Simulation summary

CuFe₂O₄ (Fd-3m, No. 227)
functional: PBEsol
net moment: 0.43 μB per atom
experimental value: saturation moment per atom = 0.186 μB (inverse spinel)

MnFe₃ (P4/mmm, No. 123), (110) biaxial strain, ε∥ = +2%, ε⊥ = 0
functional: RPBE
net moment: 2.00 μB per atom

Fe2Co5Pt3 (P3m1)
functional: WC
net moment: 1.42 μB per atom

rutile VO₂, +1% [001] uniaxial strain
functional: LDA
net moment: 0.28 μB per atom

FeCoPtRh (Pmmm)
functional: BLYP
net moment: 1.27 μB per atom

DyCeFe2Si2 (P4mm), +0.5% biaxial strain in the (001) plane
functional: PBEsol
net moment: 0.80 μB per atom

Co₃Ni₂Cu₃Al₈ (Pmm2, No. 25), at a pressure of 10 GPa
functional: PBEsol
net moment: 0.04 μB per atom

Li₂VMo₂O₈ (P1, No. 1)
functional: r2SCAN
net moment: 0.23 μB per atom

Ti₃Fe₅ (Im-3m, No. 229), (001) plane strained biaxially by -3%
functional: BLYP
net moment: 0.54 μB per atom

Ca₂FeMoSb₄ (P-4m2, No. 115), at a pressure of 6 GPa
functional: PBE
net moment: 0.31 μB per atom

YFe₄As₂ (P4₂/mnm, No. 136)
functional: PBE
net moment: 1.03 μB per atom

AlCoPtNi (Pmmm, No. 47), -2% [001] uniaxial strain
functional: PBEsol
net moment: 0.41 μB per atom